DFT results

## Ga3Al2P3As2 (Imm2), (100) surface, 5.9 Å film
DFT (PBEsol) results
valence band maximum below the vacuum level: 5.32 eV